isolated Co atom on suspended defect-free single-layer 2H-WSe2, strained 4% biaxially in tension | RPBE on r2SCAN+rVV10 geometries (remark: the same calculation in r2SCAN+rVV10 missed its lab check) | binding energy at the most stable site, relative to the free atom (positive = bound): 1.99 eV | ETS (through-sheet penetration, free atom = 0): -1.09 eV
H_i point defect near the interface of a-HfO2 on a-In3GaZn2O8, 0.1 Å into a-HfO2 from interface 2, q = +1: 1 O neighbors, q = -1: 1 Hf + 1 In neighbors, EF = E_VBM(a-In3GaZn2O8), H2 molecule reference | HISS (remark: one site in one model; its depth differs with its charge; not checked against measurements) | formation energy of the -1 charge state: 4.32 eV
gaseous trimethylindium (InMe3), In atom (bonded to 3 C), isolated molecule | RPBE ΔSCF on r2SCAN+rVV10 geometries (remark: its lab check passed, but lacked some of these elements; its calibration, in a metal, may not carry over) | In 3d5/2 binding energy (referenced to the vacuum level, calibrated to one measured line): 450.40 eV
displacement of 3 H2O from [ZrF4(H2O)4] by F⁻ to yield [ZrF5(H2O)]⁻ in water | ωB97M-V/SMD//B3LYP-D4 with 12 explicit outer waters (remark: this method missed its lab check; the method's mean absolute error on like measurements is 1.8 log units) | log K for binding at 25 °C: 3.0 | standard Gibbs free energy of reaction at 25 °C: -17.2 kJ mol⁻¹
wurtzite GaN with Er on 4.17% of the cation sites, stress-free, one quasi-random Ga46Er2N48 cell | LDA (remark: not checked against measurements) | electromechanical coupling factor kt²: 2.2 %
CH3CH(a) → CH3C(a) + H(a) step on the C49-TiSi2(021) slab terminated by Si (bulk cell with a < c < b) | harmonic transition-state theory on r2SCAN+rVV10//rev-vdW-DF2 (remark: the same calculation in rev-vdW-DF2 missed its lab check on barriers) | log10(kf/s⁻¹) at 200 °C: 6.3 | log10(kf/s⁻¹) at 300 °C: 7.5 | log10(kf/s⁻¹) at 400 °C: 8.3 | log10 of the site-normalized backward rate constant in s⁻¹ at unit coverages, 300 °C: 2.7
Ba:HfO2 in the antipolar Pbca phase, 3.12 cation% Ba, with compensating V_O on 1.56% of O sites, +2% biaxial strain relative to the polar phase's (111) plane, lowest-energy orientation for this phase, one Hf31BaO63 SQS cell | HSE06 on r2SCAN+rVV10 geometries (remark: not checked against measurements) | calculated band gap (counting any defect levels): 5.77 eV
amorphous SiO2 with 4.1 OH per nm², reaction WF6 → WF5* + F* at a full inhibitor layer of (dimethylamino)trimethylsilane (bound by SiMe3(NMe2) + H* → SiC3H9* + C2H7N; 2.8 per nm²), 1.45 nm² cell, gas at 10 Pa | transition-state theory on rev-vdW-DF2//r2SCAN+rVV10 (remark: not checked against measurements; from a constrained structure, not a true saddle; includes a rearrangement of the surface; one patch of a glass that a learned potential made; the slab has a lower form; with estimated vibrations) | log10 of the rate constant from the adsorbed state in s⁻¹ at 400 °C: 2.8
HCl on bare beta-Ga2O3(010), intact molecule, surface coverage 0.73 nm^-2 | HSE06-D3//r2SCAN+rVV10 (remark: not checked against measurements; the surface is metastable, as it has a lower form; at best metastable, as a reacted form is lower in r2SCAN+rVV10) | adsorption energy (negative if bound): -0.33 eV
amorphous mixed oxide of indium, gallium and zinc in the atomic proportions 1:1:4, Zn atom (neighbours O at 1.93, 1.95 and 1.99 Å; nearest metal Zn at 2.89 Å; 1.93 Å from the defect) at an O vacancy (charge +1; the missing O was bonded to 4 Zn; nearest metals Zn at 1.8 Å, Zn at 1.9 Å, Zn at 2.0 Å, Zn at 2.3 Å and Ga at 3.5 Å) | r2SCAN (remark: not checked against measurements; a learned potential made the glass; the isotropic part lacks core polarization; this form is never the stable one in HSE06) | isotropic HFCC of ⁶⁷Zn: 90.0 MHz | ⁶⁷Zn HFC tensor principal value of least magnitude: 81.0 MHz | intermediate-magnitude principal value of the ⁶⁷Zn hyperfine tensor: 84.0 MHz | principal ⁶⁷Zn hyperfine coupling constant of largest magnitude: 104 MHz
GaN (space group P63mc, #186), Ga vacancy at the threading edge (a-type) dislocation, Burgers vector 1/3⟨11-20⟩, line along [0001], glide plane (1-100), core structure: 5/7 ring, one defect per 10.4 Å of line | dielectric-dependent r2SCAN hybrid on r2SCAN geometries (remark: the same calculation in r2SCAN missed its lab check in Si) | dislocation binding energy (positive = attractive), EF at 51% of the gap above the VBM, charge +1 at the core and -1 in the bulk: 5.22 eV
wurtzite Al0.75Sc0.25N with 8.33% Ga on the cation sublattice, (0001) film, +3% biaxial strain, one Al32Sc12Ga4N48 SQS | r2SCAN (remark: the same calculation in r2SCAN+rVV10 missed its lab check) | ε∞,⊥: 4.95 | high-frequency dielectric constant parallel to the c axis: 5.18